Computed values

Formula  Case  Theory  Remark  Result
a-GaZnO (Ga:Zn = 1:2)  Zn atom (neighbours O at 2.05, 2.06, 2.09 and 2.12 Å; H at 1.64 Å; nearest metal Ga at 2.81 Å; 1.64 Å from the defect) at interstitial H (charge -1; as H on metal; nearest metals Zn at 1.6 Å, Zn at 1.8 Å, Ga at 2.8 Å, Ga at 2.9 Å and Ga at 3.1 Å)  LAK on r2SCAN geometries  such values missed their lab check; a learned potential made the glass; usually not the lowest form at this charge; the sign means little, as η is near 1  quadrupole coupling C_Q of ⁶⁷Zn -22.8 MHz; field-gradient asymmetry η 0.90
amorphous 2:2:1 indium-gallium-zinc oxide  Zn atom (bonded to 4 O at 1.91 to 2.08 Å) (the 2nd highest in coupling of 3 such), melt-quench model no. 1, without defects  DFT-r2SCAN  such values missed their lab check; a learned potential made the glass; the sign means little, as η is near 1  quadrupole coupling C_Q of ⁶⁷Zn -22.4 MHz; field-gradient asymmetry η 0.93
a-InGaZnO4 (cooling rate 270 K/ps)  Zn atom (neighbours O at 1.93, 2.10 and 2.13 Å; H at 1.62 Å; nearest metal Zn at 2.87 Å; 1.62 Å from the defect) at an O vacancy holding two H (charge +2; as one H on metal and a hydroxyl; the missing O was bonded to 3 Zn; nearest metals Zn at 1.8 Å, Zn at 2.2 Å, Zn at 2.5 Å, Zn at 3.2 Å and In at 3.7 Å)  HSE06 on r2SCAN geometries  such values missed their lab check; a learned potential made the glass; the sign means little, as η is near 1  quadrupole coupling C_Q of ⁶⁷Zn -29.3 MHz; field-gradient asymmetry η 0.89
amorphous 5:1:6 indium-gallium-zinc oxide  Zn atom (bonded to 4 O; 3.13 Å from the defect) at an O vacancy (charge +2; the missing O was bonded to 3 In and 1 Zn; nearest metals In at 2.4 Å, In at 2.5 Å, Zn at 2.7 Å, In at 2.9 Å and Zn at 3.1 Å)  LAK on r2SCAN geometries  such values missed their lab check; a learned potential made the glass  quadrupole coupling C_Q of ⁶⁷Zn 16.2 MHz
amorphous In-Zn oxide (In:Zn = 1:3)  Zn atom (bonded to 3 O; to 4 O without the defect; 2.70 Å from the defect) at interstitial H (charge -1; as a hydroxyl; nearest metals Zn at 2.3 Å, Zn at 2.4 Å, In at 2.7 Å, Zn at 2.7 Å and Zn at 2.8 Å)  LAK on r2SCAN geometries  such values missed their lab check; a learned potential made the glass; it may ionize in a larger cell; metals trap two of the electrons, and in HSE06 such forms are almost never as stable as charge +1  quadrupole coupling C_Q of ⁶⁷Zn 23.5 MHz
amorphous 1:4:1 indium-gallium-zinc oxide  Zn atom (bonded to 5 O at 1.99 to 2.17 Å), melt-quench model no. 1, without defects  HSE06 on r2SCAN geometries  such values missed their lab check; a learned potential made the glass  quadrupole coupling C_Q of ⁶⁷Zn 8.8 MHz
amorphous 1:1:4 indium-gallium-zinc oxide  Zn atom (bonded to 3 O and 1 H; to 4 O without the defect; 1.77 Å from the defect) at an O vacancy holding one H (charge +1; as H on metal; the missing O was bonded to 1 In and 3 Zn; nearest metals Zn at 1.7 Å, Zn at 1.9 Å, In at 2.2 Å, Zn at 2.5 Å and Ga at 3.6 Å)  HSE06 on r2SCAN geometries  such values missed their lab check; a learned potential made the glass  quadrupole coupling C_Q of ⁶⁷Zn -19.9 MHz
amorphous 1:1:2 indium-gallium-zinc oxide  Zn atom (bonded to 4 O; 3.69 Å from the defect) at an O vacancy (charge 0; the missing O was bonded to 2 Ga and 1 Zn; nearest metals Ga at 1.6 Å, Ga at 1.6 Å, Zn at 2.4 Å, Zn at 3.2 Å and Zn at 3.6 Å)  DFT-r2SCAN  such values missed their lab check; a learned potential made the glass; the sign means little, as η is near 1  quadrupole coupling C_Q of ⁶⁷Zn -23.6 MHz; field-gradient asymmetry η 0.95
a-GaZnO (Ga:Zn = 1:5)  Zn atom (bonded to 4 O; 3.91 Å from the defect) at interstitial H (charge -1; as H on metal; nearest metals Zn at 1.6 Å, Zn at 1.8 Å, Zn at 2.6 Å, Ga at 2.9 Å and Zn at 3.2 Å)  DFT-r2SCAN  such values missed their lab check; a learned potential made the glass; usually not the lowest form at this charge  quadrupole coupling C_Q of ⁶⁷Zn 16.3 MHz; field-gradient asymmetry η 0.42
amorphous 2:1:1 indium-gallium-zinc oxide  Zn atom (bonded to 3 O; to 4 O without the defect; 2.53 Å from the defect) at interstitial H (charge -1; as a hydroxyl; nearest metals Zn at 2.5 Å, Zn at 2.6 Å, In at 2.6 Å, In at 2.8 Å and Ga at 2.8 Å)  HSE06 on r2SCAN geometries  such values missed their lab check; a learned potential made the glass; metals trap two of the electrons, and in HSE06 such forms are almost never as stable as charge +1; includes a lasting rearrangement of the glass  quadrupole coupling C_Q of ⁶⁷Zn -20.2 MHz
a-InZnO (In:Zn = 1:2)  Zn atom (bonded to 4 O at 1.95 to 2.09 Å), melt-quench model no. 1, without defects  LAK on r2SCAN geometries  such values missed their lab check; a learned potential made the glass  quadrupole coupling C_Q of ⁶⁷Zn 11.8 MHz
a-InZnO (In:Zn = 1:1)  Zn atom (bonded to 4 O; 2.46 Å from the defect) at an O vacancy holding one H (charge +1; as H on metal; the missing O was bonded to 1 In and 3 Zn; nearest metals Zn at 1.7 Å, In at 2.2 Å, Zn at 2.4 Å, Zn at 2.5 Å and In at 3.3 Å)  DFT-r2SCAN  such values missed their lab check; a learned potential made the glass  quadrupole coupling C_Q of ⁶⁷Zn 29.2 MHz; field-gradient asymmetry η 0.83